First-principles data

compound; symmetry; system; method; remark; result
InAl3As4; P-43m; Sn on the Al site, chemically ordered alloy; DFT-r2SCAN; -; "unpaired electron count at charge +1 0.0; unpaired electron count at charge 0 1"
cristobalite-like GeSe2; I-42d; Li on Ge's site; r2SCAN+rVV10; -; "unpaired electron count at charge +3 0.0; unpaired electron count at charge +2 1; unpaired electron count at charge +1 0.0; unpaired electron count at charge 0 1; unpaired electron count at charge -1 0.0"
GaAl3P4; P-43m; C on the Ga site, chemically ordered alloy; DFT-r2SCAN; -; "unpaired electron count at charge +1 0.0; unpaired electron count at charge 0 1; unpaired electron count at charge -1 0.0; m_loc(C), q = 0, PAW-sphere projection 0.12 Bohr magnetons"
zircon (ZrSiO4); -; Pt at an interstitial site; DFT-r2SCAN; "the spin is unsure; a lower state may be missing"; "unpaired electron count at charge +4 0.0; unpaired electron count at charge +3 1; unpaired electron count at charge +2 0.0; unpaired electron count at charge +1 1; unpaired electron count at charge 0 0.0; unpaired electron count at charge -2 0.0"
zinc-blende CdTe; F-43m; Ni on Cd's site; r2SCAN+rVV10; -; "unpaired electron count at charge 0 2; unpaired electron count at charge -1 1; m_loc(Ni), q = 0, PAW-sphere projection 1.31 Bohr magnetons; m_loc(Ni), q = -1, PAW-sphere projection 0.86 Bohr magnetons"
galena (PbS); Fm-3m; interstitial N; r2SCAN+rVV10; "the spin is unsure; a lower state may be missing"; "unpaired electron count at charge 0 1; unpaired electron count at charge -1 0.0; m_loc(N), q = 0, PAW-sphere projection 0.23 Bohr magnetons"
Ga7AlAs8; F-43m; Cr on the Al site, chemically ordered alloy; DFT-r2SCAN; -; "unpaired electron count at charge +1 2; unpaired electron count at charge 0 3; unpaired electron count at charge -1 4; m_loc(Cr), q = +1, PAW-sphere projection 2.62 Bohr magnetons; m_loc(Cr), q = 0, PAW-sphere projection 2.96 Bohr magnetons; m_loc(Cr), q = -1, PAW-sphere projection 3.25 Bohr magnetons"
Al8SbAs7; F-43m; Cr on the Al site, ordered alloy, 16e site, 3 As + 1 Sb neighbours at a mean 2.49 Å; DFT-r2SCAN; -; "unpaired electron count at charge +1 2; unpaired electron count at charge 0 3; unpaired electron count at charge -1 4; m_loc(Cr), q = +1, PAW-sphere projection 2.69 Bohr magnetons; m_loc(Cr), q = 0, PAW-sphere projection 3.00 Bohr magnetons; m_loc(Cr), q = -1, PAW-sphere projection 3.31 Bohr magnetons"
Ge4SeS3; P-1; P on the Se site, chemically ordered alloy; r2SCAN+rVV10; -; "unpaired electron count at charge 0 1; unpaired electron count at charge -1 0.0; m_loc(P), q = 0, PAW-sphere projection 0.13 Bohr magnetons"
Mg3CdTe4; P-43m; Si at an interstitial site, chemically ordered alloy; r2SCAN+rVV10; "the spin is unsure; a lower state may be missing"; "unpaired electron count at charge +2 0.0; unpaired electron count at charge +1 1; unpaired electron count at charge 0 0.0; unpaired electron count at charge -1 1; unpaired electron count at charge -2 0.0; m_loc(Si), q = +1, PAW-sphere projection 0.16 Bohr magnetons"
MgZn3Se4; P-43m; As on the Mg site, chemically ordered alloy; DFT-r2SCAN; -; "unpaired electron count at charge +2 1; unpaired electron count at charge +1 0.0; unpaired electron count at charge 0 1; unpaired electron count at charge -1 0.0; m_loc(As), q = +2, PAW-sphere projection 0.07 Bohr magnetons; m_loc(As), q = 0, PAW-sphere projection 0.35 Bohr magnetons"
normal spinel MgAl2O4; -; W on the Mg site; DFT-r2SCAN; the spin is unsure; "unpaired electron count at charge +4 0.0; unpaired electron count at charge +3 1; unpaired electron count at charge +2 2; unpaired electron count at charge +1 3; unpaired electron count at charge 0 4; unpaired electron count at charge -2 4"